Formula & Case & Functional & Remark & Result \\
\hline
AlN & Ge–vacancy complex (Ge$_\text{Al}$–V$_\text{N}$), charge -1, spin 1/2, about Cs symmetry, nucleus: Al with 3 N at 1.92 to 1.96 Å, 2.77 Å from the atom with the most spin, mean of 2 alike & r2SCAN on HSE06 geometries & this charge is never the stable one & ²⁷Al quadrupolar coupling constant 5.64 MHz; Voronoi atomic spin population ρ 0.171 electrons \\
alpha-Al$_2$O$_3$ & Tc substituting for Al (Tc$_\text{Al}$), charge +2, spin 1, about C1 symmetry, nucleus: Al with 6 O at 1.84 to 1.96 Å, 3.32 Å from the atom with the most spin & HSE & - & ²⁷Al quadrupolar coupling constant -2.28 MHz; η 0.70; Voronoi atomic spin population ρ 0.006 electrons; spin-up minus spin-down s occupation in the atom's PAW sphere 0.002 electrons; integrated p spin density inside the atomic PAW sphere 0.003 electrons; integrated d spin density inside the atomic PAW sphere 0.002 electrons \\